Task: estimate the r²SCAN result for calcium palladium zinc phosphide (Ca₂Pd₇ZnP₃) [I4̄m2].
Answer: mean atoms-in-molecules (AIM) basin volume for Ca 12.8 Å^3, mean atoms-in-molecules (AIM) basin volume for Pd 18.3 Å^3, mean atoms-in-molecules (AIM) basin volume for Zn 12.0 Å^3 and mean atoms-in-molecules (AIM) basin volume for P 17.2 Å^3

Task: estimate the r²SCAN result for yttrium zinc silicide (Y₄Zn₅Si₆) [Cmc2₁].
Answer: mean atoms-in-molecules (AIM) basin volume for Y 15.6 Å^3, mean atoms-in-molecules (AIM) basin volume for Zn 15.8 Å^3 and mean atoms-in-molecules (AIM) basin volume for Si 24.3 Å^3

Q: What does r²SCAN give for Li₄Ca₃Ge₂N₆ [C2/m]?
A: The mean atoms-in-molecules (AIM) basin volume for Li is 3.0 Å^3, the mean atoms-in-molecules (AIM) basin volume for Ca is 12.7 Å^3, the mean atoms-in-molecules (AIM) basin volume for Ge is 9.4 Å^3 and the mean atoms-in-molecules (AIM) basin volume for N is 18.1 Å^3.

Task: estimate the r²SCAN result for hafnium nickel antimonide (HfNiSb) [P6̄m2].
Answer: mean atoms-in-molecules (AIM) basin volume for Hf 15.2 Å^3, mean atoms-in-molecules (AIM) basin volume for Ni 15.8 Å^3 and mean atoms-in-molecules (AIM) basin volume for Sb 23.6 Å^3

Q: What does r2SCAN+rVV10 give for potassium uranium titanium selenide (K₂UTiSe₄) [P2/m]?
A: The mean atoms-in-molecules (AIM) basin volume for K is 21.0 Å^3, the mean atoms-in-molecules (AIM) basin volume for U is 21.2 Å^3, the mean atoms-in-molecules (AIM) basin volume for Ti is 12.3 Å^3 and the mean atoms-in-molecules (AIM) basin volume for Se is 35.1 Å^3.

Q: What does r2SCAN+rVV10 give for europium gallium phosphide (Eu₃GaP₃) [Cmce]?
A: The mean atoms-in-molecules (AIM) basin volume for Eu is 20.8 Å^3, the mean atoms-in-molecules (AIM) basin volume for Ga is 13.3 Å^3 and the mean atoms-in-molecules (AIM) basin volume for P is 31.4 Å^3.

Task: estimate the r²SCAN result for MnCu₂Zn₈ intermetallic [P1̄].
Answer: mean atoms-in-molecules (AIM) basin volume for Mn 12.6 Å^3, mean atoms-in-molecules (AIM) basin volume for Cu 13.5 Å^3 and mean atoms-in-molecules (AIM) basin volume for Zn 13.5 Å^3

Q: What does r²SCAN give for InSe (indium monoselenide) [I4/mmm]?
A: The mean atoms-in-molecules (AIM) basin volume for In is 20.9 Å^3 and the mean atoms-in-molecules (AIM) basin volume for Se is 29.2 Å^3.

Q: What does r²SCAN give for VFePd2 [P4/mmm]?
A: The mean atoms-in-molecules (AIM) basin volume for V is 10.4 Å^3, the mean atoms-in-molecules (AIM) basin volume for Fe is 12.0 Å^3 and the mean atoms-in-molecules (AIM) basin volume for Pd is 16.9 Å^3.

Task: estimate the r²SCAN result for PrCo(CN)₆ [P6₃/mmc].
Answer: mean atoms-in-molecules (AIM) basin volume for Pr 19.4 Å^3, mean atoms-in-molecules (AIM) basin volume for Co 7.7 Å^3, mean atoms-in-molecules (AIM) basin volume for C 10.4 Å^3 and mean atoms-in-molecules (AIM) basin volume for N 22.3 Å^3

Q: What does r2SCAN+rVV10 give for C₇H₇BO₃ [C2/c]?
A: The mean atoms-in-molecules (AIM) basin volume for C is 10.5 Å^3, the mean atoms-in-molecules (AIM) basin volume for H is 4.9 Å^3, the mean atoms-in-molecules (AIM) basin volume for B is 2.0 Å^3 and the mean atoms-in-molecules (AIM) basin volume for O is 18.7 Å^3.

Task: estimate the r²SCAN result for 24R-silicon carbide.
Answer: mean atoms-in-molecules (AIM) basin volume for Si 4.3 Å^3 and mean atoms-in-molecules (AIM) basin volume for C 16.4 Å^3

Q: What does r2SCAN+rVV10 give for rubidium silver ruthenium bromide (Rb₂AgRuBr₆) [C2/m]?
A: The mean atoms-in-molecules (AIM) basin volume for Rb is 28.7 Å^3, the mean atoms-in-molecules (AIM) basin volume for Ag is 20.1 Å^3, the mean atoms-in-molecules (AIM) basin volume for Ru is 14.7 Å^3 and the mean atoms-in-molecules (AIM) basin volume for Br is 34.8 Å^3.

Q: What does r²SCAN give for Cr₂N (dichromium nitride) [P2₁/c]?
A: The mean atoms-in-molecules (AIM) basin volume for Cr is 11.0 Å^3 and the mean atoms-in-molecules (AIM) basin volume for N is 9.5 Å^3.

Task: estimate the r²SCAN result for Ca₂Au₃Zn₂ intermetallic [C2/m].
Answer: mean atoms-in-molecules (AIM) basin volume for Ca 13.7 Å^3, mean atoms-in-molecules (AIM) basin volume for Au 27.6 Å^3 and mean atoms-in-molecules (AIM) basin volume for Zn 16.8 Å^3

Q: What does r2SCAN+rVV10 give for francium calcium telluride (Fr₂CaTe₂) [Ibam]?
A: The mean atoms-in-molecules (AIM) basin volume for Fr is 49.7 Å^3, the mean atoms-in-molecules (AIM) basin volume for Ca is 16.0 Å^3 and the mean atoms-in-molecules (AIM) basin volume for Te is 65.4 Å^3.

Task: estimate the r2SCAN+rVV10 result for KAcSe4 [P4/nbm].
Answer: mean atoms-in-molecules (AIM) basin volume for K 21.7 Å^3, mean atoms-in-molecules (AIM) basin volume for Ac 24.7 Å^3 and mean atoms-in-molecules (AIM) basin volume for Se 33.2 Å^3

Q: What does r²SCAN give for SrAu3In6 [P21/m]?
A: The mean atoms-in-molecules (AIM) basin volume for Sr is 19.1 Å^3, the mean atoms-in-molecules (AIM) basin volume for Au is 27.5 Å^3 and the mean atoms-in-molecules (AIM) basin volume for In is 23.6 Å^3.

Q: What does r²SCAN give for Sc3IrGa2AlGe2 [Amm2]?
A: The mean atoms-in-molecules (AIM) basin volume for Sc is 11.5 Å^3, the mean atoms-in-molecules (AIM) basin volume for Ir is 28.5 Å^3, the mean atoms-in-molecules (AIM) basin volume for Ga is 16.1 Å^3, the mean atoms-in-molecules (AIM) basin volume for Al is 7.7 Å^3 and the mean atoms-in-molecules (AIM) basin volume for Ge is 26.6 Å^3.

Q: What does r²SCAN give for rhodium copper boride (Rh₄Cu₂B₃) [Amm2]?
A: The mean atoms-in-molecules (AIM) basin volume for Rh is 14.0 Å^3, the mean atoms-in-molecules (AIM) basin volume for Cu is 11.2 Å^3 and the mean atoms-in-molecules (AIM) basin volume for B is 6.7 Å^3.

Task: estimate the r²SCAN result for iron niobium selenide (FeNb₄Se₈) [P6₃/mmc].
Answer: mean atoms-in-molecules (AIM) basin volume for Fe 11.5 Å^3, mean atoms-in-molecules (AIM) basin volume for Nb 14.3 Å^3 and mean atoms-in-molecules (AIM) basin volume for Se 25.3 Å^3

Task: estimate the r²SCAN result for iridarsenite (iridium diarsenide) [P2₁/c].
Answer: mean atoms-in-molecules (AIM) basin volume for Ir 18.2 Å^3 and mean atoms-in-molecules (AIM) basin volume for As 17.4 Å^3

Q: What does r²SCAN give for MgAg₅ intermetallic [P6̄2m]?
A: The mean atoms-in-molecules (AIM) basin volume for Mg is 6.2 Å^3 and the mean atoms-in-molecules (AIM) basin volume for Ag is 19.7 Å^3.

Q: What does r2SCAN+U give for Sr2BiNiO6 [P21/c]?
A: The mean atoms-in-molecules (AIM) basin volume for Sr is 15.8 Å^3, the mean atoms-in-molecules (AIM) basin volume for Bi is 12.2 Å^3, the mean atoms-in-molecules (AIM) basin volume for Ni is 7.8 Å^3 and the mean atoms-in-molecules (AIM) basin volume for O is 13.0 Å^3.